When an antimony substitutional on tantalum in LiNbO3-type lithium tantalate is calculated with r²SCAN, the d$_{NN}$(Sb–O) at q = +1 is 1.94 Å, the off-center distance of the Sb dopant, charge state +1 is 0.15 Å, the d$_{NN}$(Sb–O) at q = 0 is 1.95 Å, the off-center distance of the Sb dopant, charge state 0 is 0.06 Å, the d$_{NN}$(Sb–O) at q = -2 is 2.14 Å and the off-center distance of the Sb dopant, charge state -2 is 0.06 Å.